Calculated properties

Q: What does HSE06 hybrid DFT give for the Mg1 O4 S1 (110) surface [Cmcm] (terminated by O over S and 2 O, from the bulk band edges)?
A: The IP is 11.66 eV.

Q: What does HSE06 hybrid DFT give for the Al4 Ba1 S7 (110) surface [Pmn2<sub>1</sub>] (terminated by S over Ba, from the bulk band edges)?
A: The IP is 6.74 eV.

Task: estimate the r²SCAN+U result for the F6 Ni2 Sr1 (10-10) surface [P-31m] (terminated by Ni over 2 F, from the bulk band edges).
Answer: IP 7.71 eV

Q: What does r2SCAN meta-GGA give for the C1 Ca1 N2 (010) surface [Pnma] (terminated by C1 Ca1 N2 over C1 Ca1 N2, from the bulk band edges)?
A: The IP is 4.98 eV.

Task: estimate the r2SCAN meta-GGA result for the F4 K1 Sm1 (102) surface [Pnma] (terminated by F over KF, from the bulk band edges) (remark: 4f levels left out).
Answer: IP 7.88 eV

Task: estimate the HSE06 hybrid DFT result for the Ca1 Cu1 F4 (001) surface [I4/mcm] (terminated by half a layer of Cu over 2 F, from the bulk band edges).
Answer: IP 9.35 eV

Task: estimate the HSE06 hybrid DFT result for the C<sub>20</sub>H<sub>28</sub>N<sub>8</sub>Na<sub>2</sub>NiO<sub>6</sub> (101) surface [P-1] (terminated by 2 H over C<sub>2</sub>NH<sub>2</sub> (out of C<sub>4</sub>ONH<sub>5</sub>), NH<sub>2</sub>, C, H, C, NH<sub>2</sub>, C<sub>2</sub>OH<sub>3</sub> (out of C<sub>4</sub>ONH<sub>5</sub>), C<sub>2</sub>N, C<sub>2</sub>OH and O, from the bulk band edges).
Answer: IP 5.67 eV

Task: estimate the HSE06 hybrid DFT result for the Nd1 P5 (010) surface [P2<sub>1</sub>/m] (terminated by P over P, P and P, from the bulk band edges) (remark: 4f levels left out).
Answer: IP 5.34 eV